First-principles data

With r2SCAN, we obtain for the (100) surface of Sc5Bi4Te [I4/m] (9.3 Å film) a density of states within about 0.2 eV of the Fermi level of 0.403 states/eV per atom.
Calculations on a (001) slab of YAu3 [Pmmn, No. 59] (t_film = 5.1 Å) with MVS yield a density of states within about 0.2 eV of the Fermi level of 0.386 states/eV per atom.